Simulation summary

Crystal	Symmetry	System	Theory	Remark	Result
O interstitial near the o-Hf0.5Zr0.5O2(100)/a-SiO2 interface	-	3.0 Å into the orthorhombic Hf0.5Zr0.5O2 from interface 2, bonded to 1 Hf + 2 Zr at charge +1, bonded to 1 Hf + 2 Zr at charge -2	HSE06	one site in one model; a metastable level; the defect moves or rebonds away from this site; its depth differs with its charge; this method missed its lab check; includes rebonding	vertical level above valence band of orthorhombic Hf0.5Zr0.5O2 (charge -1 to -2) 3.59 eV; relaxation energy after the vertical transition (charge -1 to -2) 1.82 eV; vertical level above valence band of orthorhombic Hf0.5Zr0.5O2 (charge -2 to -1) 0.24 eV; relaxation energy after the vertical transition (charge -2 to -1) 1.52 eV; mass-weighted displacement ΔQ between the charge states (-1/-2) 4.9 amu^½ Å
a-In2O3	-	O atom (bonded to 4 In; 2.78 Å from the defect) at an O vacancy (charge 0; the missing O was bonded to 3 In; nearest metals In at 1.8 Å, In at 2.0 Å, In at 2.6 Å, In at 3.5 Å and In at 3.8 Å)	HSE06 on r2SCAN geometries	such values missed their lab check; a learned potential made the glass; the structure isn't a minimum in HSE06	quadrupole coupling C_Q of ¹⁷O 2.31 MHz
H segregant at the Σ11 (332)[1-10] STGB in fcc Cu	-	one solute atom per 1.20 nm²	r2SCAN	only its sign was checked against measurements	Rice-Wang change in the work of separation per solute atom (negative if embrittling) (solute at its most stable site on either fracture surface) -0.64 eV; change in the work of separation per area (solute at its most stable site on either fracture surface) -0.09 J/m²
a free-standing (101) film of 6 cation layers cut from tetragonal (P42/nmc) Hf0.5Zr0.5O2	-	indexed on a 3.6 × 3.6 × 5.2 Å cell, Hf and Zr in alternate planes, bare, doped with 1 Ba for Hf and 1 O vacancy per 45 Å² cell, dopants in the second cation layer	r2SCAN+rVV10	not checked against measurements; the doped film is only metastable; the k-mesh can miss a band edge	ionisation energy (face near the dopants) 6.49 eV; ionisation energy (far face) 7.16 eV; electron affinity (face near the dopants) 2.13 eV; electron affinity (far face) 2.80 eV; computed band gap (counting any surface states) 4.36 eV
alpha-quartz SiO2	P3221	B on Si's site next to interstitial Li, charge +1, spin 1/2, about C1 symmetry, nucleus: Si with 4 O at 1.59 to 1.67 Å, 1.67 Å from the atom with the most spin	PBEsol on HSE06 geometries	the isotropic part lacks core polarization	isotropic ²⁹Si hyperfine coupling a 32.3 MHz; axial ²⁹Si hyperfine coupling b (A∥ = a + 2b) -0.64 MHz
[TiO(C6H5O3)(OH)3]²⁻ dianion in the aqueous phase	-	distorted octahedral, singlet, ligand bound by 1 carbonyl O and 1 phenolic O; ligand, in any protonation state: maltolate	B3LYP-D4/C-PCM with no outer waters	-	O-H bond length of the most positive H 0.967 Å; zero-point energy 371.8 kJ/mol; coordination number of Ti 6
amorphous In-Zn oxide (In:Zn = 1:5)	-	Zn atom (neighbours O at 2.00, 2.02 and 2.08 Å; H at 1.67 Å; nearest metal Zn at 2.58 Å; 1.67 Å from the defect) at an O vacancy holding one H (charge -1; as H on metal; the missing O was bonded to 4 Zn; nearest metals Zn at 1.7 Å, Zn at 1.8 Å, Zn at 1.9 Å, Zn at 2.1 Å and Zn at 3.2 Å)	r2SCAN	such values missed their lab check; a learned potential made the glass; it may ionize in a larger cell; metals trap two of the electrons, and in HSE06 such forms are almost never as stable as charge +1	quadrupole coupling C_Q of ⁶⁷Zn -9.3 MHz; field-gradient asymmetry η 0.40
clean p(2×2)-reconstructed Si0.5Ge0.5(100) surface with asymmetric dimers	-	C atom (in C8H13Pt; bonded to 3 H and C) of reacted Pt(MeCp)Me3 (split into C8H13Pt (on Ge and Si) and CH3 (on Si)), coverage 0.82 per nm²	HSE06 ΔSCF on r2SCAN+rVV10 geometries	not checked against measurements; one random arrangement of the alloy; other products may be lower	core-level C 1s binding-energy shift (relative to C bonded to 3 H and C in gaseous Pt(MeCp)Me3) -0.50 eV